Computed values

r2SCAN run on orthorhombic LuPdGe (space group Imm2), r2SCAN structure, axes a < c < b finished: Fermi velocity averaged over the Fermi surface = 5.18 ×10⁵ m/s